First-principles data

crystal & system & functional & remark & result \\
\hline
wurtzite GaN & O–F complex (O$_{N}$–F$_{i}$), in its lowest form at each charge & DD-r2SCAN & not checked against measurements & P$_{min}$ (q = 0), lowest principal value of the elastic dipole tensor P$_{ij}$ (P > 0 for expansion) 8.3 eV; intermediate eigenvalue of the elastic dipole tensor in charge state 0 (positive for lattice expansion) 8.3 eV; highest principal component of the elastic dipole tensor, P$_{max}$ (charge state 0, positive for expansion of the host) 16.1 eV \\
gaseous (SiCl3)2O⁺ & doublet, cation of: hexachlorodisiloxane & ωB97X-D3(BJ) & - & unpaired spin population on each silicon from Hirshfeld analysis 0.01; spin population (Hirshfeld) of the oxygen atom 0.00 \\
gaseous CHFI⁻ & anion of: fluoroiodomethyl radical & ωB97M-V//ωB97X-D3(BJ) & - & ground-state multiplicity 1 \\
isolated Mn⁰–Fe⁰ atom pair & lowest electronic state found, spin-unrestricted & scalar-relativistic r2SCAN & - & expectation value of S² at a separation of 1.8 Å 5.41; expectation value of S² at a separation of 2 Å 24.89; expectation value of S² at a separation of 2.2 Å 24.93 \\
isolated Sr⁰–Tc⁰ atom pair & lowest electronic state found, positive if the Tc end is positive & scalar-relativistic r2SCAN & - & μ(R = 1.3 Å) 0.32 D; μ(R = 1.4 Å) -0.17 D; μ(R = 1.5 Å) -0.76 D; μ(R = 1.6 Å) -1.42 D; μ(R = 1.8 Å) -2.76 D; μ(R = 2 Å) -4.88 D \\
methylated amorphous SiO$_{2}$ with 2.8 Si-CH$_{3}$/nm² and 1.4 OH/nm² (model of SiOCH) & reaction [C2H3O2]* + Ru(EtCp)(NC4H4) → EtCp* + [C2H3O2]Ru(NC4H4) (Ru(EtCp)(NC4H4) = (ethylcyclopentadienyl)(pyrrolyl)ruthenium) at a full inhibitor layer of acetic acid (bound by AcOH + OH* → C2H3O2* + H2O; 0.7 per nm²), 1.45 nm² cell & optB88-vdW//r2SCAN+rVV10 & not checked against measurements; a higher saddle may lie on the way; from a constrained structure, not a true saddle; one patch of a glass that a learned potential made; the constraint may raise the top; the slab may have a lower form & energy of the transition state with respect to the separated reactants 2.80 eV; activation energy from the adsorbed state 3.66 eV \\
fragmentation of surface-bound SiCl$_{2}$N(CH$_{3}$)$_{2}$ into N(CH$_{3}$)$_{2}$ and SiCl$_{2}$ adsorbates on ZrSi$_{2}$(021) (Si as the terminating layer, unit cell edges c < a < b) & - & r2SCAN+rVV10//rev-vdW-DF2 & not checked against measurements & reaction energy with each species adsorbed separately -0.58 eV \\
H interstitial in amorphous In-Ga-Zn-O (In:Ga:Zn = 2:1:3) & 162-atom sample no. 4 & r2SCAN + transition-state theory & a learned potential made the glass; the activation energy is too high, to judge by measurements & activation energy of diffusion for the defect in the +1 charge state, 100–400 °C 1.18 eV; Arrhenius pre-exponential of the diffusivity as log10(D$_{0}$ in cm²/s), q = +1, T = 100–400 °C -1.4 \\